[r2SCAN+rVV10] bare (110) face of RuAl, Co atom (bonded to 7 C, and to 2 Al of the surface) of intact adsorbed CoCp(CO)2, coverage 1.00 per nm²: min. Co-C bond distance = 1.98 angstrom, max. Co-C bond distance = 2.14 angstrom, d_min(Co_ads–Al_surf) = 2.54 angstrom, longest Co–Al bond length to the surface = 2.58 angstrom, perpendicular height above the outermost heavy atom of the adsorbate-free substrate = 2.0 angstrom
[r2SCAN+rVV10] bare Ru(0001), Co atom (bonded to 7 C, and to 2 Ru of the surface) of intact adsorbed CoCp(CO)2, coverage 0.99 per nm² (remark: at best metastable, as a reacted form is lower): min. Co-C bond distance = 1.89 angstrom, max. Co-C bond distance = 2.09 angstrom, adsorbate–surface Co–Ru bond length = 2.62 angstrom, perpendicular height above the outermost heavy atom of the adsorbate-free substrate = 2.2 angstrom